LaLuWO6 [P21] was studied in HSE06 hybrid DFT, where its calculated energy gap equals 4.24 eV.
Gd2ZnS4 [Pc] was studied in DFT (PBE), where its mean atomic volume equals 22.2 Å³/atom.